We ran r²SCAN+rVV10 on CsTbS2 (space group R-3m) and found that its in-plane (ab) electron effective mass is 0.44 m_e and its electron mass parallel to the c-axis is 0.57 m_e.
When GaBi (gallium bismuthide) (space group C2/m, no. 12) is calculated with r²SCAN+rVV10, the ħω_p (intraband, unscreened) is 8.93 eV, the lowest of the three principal unscreened plasma energies is 6.11 eV, the lowest plasmon energy is 13.91 eV, the localised surface plasmon Q factor (−ε$_1$/ε$_2$) for 633 nm light is 1.5, the solar absorptance of an opaque sample is 17 % and the daylight transmittance of a 10 nm film is 16 %.
When Ba$_2$InGa$_3$Al$_4$ (space group P-4m2, no. 115) is calculated with r²SCAN, the n(Ga 4s) per atom summed over filled states is 1.1, the centroid of the occupied Ga 4s PDOS (E$_F$ = 0) is -6.56 eV, the n(Ga 4p) per atom summed over filled states is 2.5, the centroid of the occupied Ga 4p PDOS (E$_F$ = 0) is -2.86 eV, the n(Al 3p) per atom summed over filled states is 2.2 and the centroid of the occupied Al 3p PDOS (E$_F$ = 0) is -3.29 eV.
When Sr2IF3 (space group C2/m) is calculated with r²SCAN+SOC, the valence-band spin splitting is 0.00 meV, the valence-band linear Rashba/Dresselhaus spin-splitting coefficient is 0.00 eV Å, the SOC-induced conduction-band spin splitting is 0.00 meV and the spin-splitting parameter α of the conduction band is 0.00 eV Å.
When Pt$_5$InBi (space group P4/mmm, no. 123) is calculated with r²SCAN, the free-carrier plasma frequency is 3.20 eV, the square root of the mean-square Fermi velocity is 4.81 ×10⁵ m/s, the ρ$_{0λ}$ product is 26.3 ×10⁻¹⁶ Ω m², the ħω_p,min is 3.08 eV, the maximum plasma energy ħω_p is 3.43 eV and the resistivity scaling figure of merit ρλ for the best axis is 25.1 ×10⁻¹⁶ Ω m².
We ran r²SCAN on La$_2$(HPO$_3$)$_3$ (space group Pnma, no. 62) and found that its effective hole mass parallel to b is 2.7 m_e, its hole mass along the a-axis is 7.3 m_e and its m$_h$* along c is 13 m_e.
We ran r²SCAN+U on Cs$_2$NaTiF$_6$ (space group C2/m, no. 12) and found that its magnetization is 0.067 T.
We ran r²SCAN on Sc$_2$Ir$_3$Sn$_2$ (space group R3m, no. 160) and found that its rigidity modulus is 78.6 GPa, its modulus of elasticity in tension is 203 GPa, its Poisson's coefficient ν is 0.29, its calculated density is 11.7 g cm⁻³, its inverse volume compressibility is 164 GPa and its elastic anisotropy index Aᵁ is 0.01.